HISS + one-dimensional multiphonon theory with HSE06 coupling run on sapphire (Al₂O₃), Hᵢ–Si_Al pair, net spin 0 μB at charge 0 and 1 μB at charge -1 (remark: from an extrapolated curve; such values missed their lab check badly, and real capture can be far faster) finished: direct non-radiative multiphonon capture cross-section for electrons at 300 K, defect initially in charge state 0 = 4.9e-14 cm²
HISS + one-dimensional multiphonon theory with HSE06 coupling run on InP (indium phosphide), point defect Pd_In, net spin 2 μB at charge -1 and 1 μB at charge -2 (remark: the spin is unsure; from an extrapolated curve; other routes probably dominate; such values missed their lab check badly, and real capture can be far faster) finished: direct non-radiative multiphonon capture cross-section for electrons at 300 K, defect initially in charge state -1 = 2.3e-20 cm²
HISS + one-dimensional multiphonon theory with HSE06 coupling run on GaN (gallium nitride), Zn_Ga–Be_Ga pair, net spin 1 μB at charge -1 and 0 μB at charge -2 (remark: the pair isn't bound at some charges; such values missed their lab check badly, and real capture can be far faster) finished: direct non-radiative multiphonon capture cross-section for electrons at 300 K, defect initially in charge state -1 = 1.5e-23 cm²
r2SCAN + one-dimensional multiphonon theory with HSE06 coupling run on 4H-SiC, Oᵢ–Si_C pair, on the hexagonal site of C, net spin 1 μB at charge -1 and 0 μB at charge -2 (remark: one charge is never the lowest (negative U); other routes probably dominate; such values missed their lab check badly, and real capture can be far faster) finished: direct MPE hole capture cross section at 300 K (initial charge -2) = 1.3e-22 cm²
r2SCAN + one-dimensional multiphonon theory with HSE06 coupling run on wurtzite AlN [P63mc], Mn on Al's site, net spin 2 μB at charge +2 and 3 μB at charge +1 (remark: the carrier changes its orbital on the way; other routes probably dominate; such values missed their lab check badly, and real capture can be far faster) finished: direct MPE hole capture cross section at 300 K (initial charge +1) = 8.3e-22 cm²
r2SCAN + one-dimensional multiphonon theory with HSE06 coupling run on diamond cubic Si [Fd-3m], Se on Si's site next to Sn on Si's site, net spin 0 μB at charge +2 and 1 μB at charge +1 (remark: other routes probably dominate; such values missed their lab check badly, and real capture can be far faster) finished: direct MPE hole capture cross section at 300 K (initial charge +1) = 2.1e-21 cm²
HSE06 + one-dimensional multiphonon theory run on ZnO (zinc oxide), Vac_O–In_Zn pair, net spin 1 μB at charge +2 and 0 μB at charge +1 (remark: one charge is never the lowest (negative U); the pair isn't bound at some charges; such values missed their lab check badly, and real capture can be far faster) finished: direct MPE hole capture cross section at 300 K (initial charge +1) = 2e-19 cm², direct MPE hole capture cross section at 150 K (initial charge +1) = 1.8e-20 cm², direct MPE hole capture cross section at 450 K (initial charge +1) = 5.7e-19 cm², direct multiphonon hole capture coefficient at 300 K for the defect in charge state +1 = 1.8e-12 cm³/s, apparent activation energy Eσ for hole capture at charge +1, from the cross-section near 300 K = 0.08 eV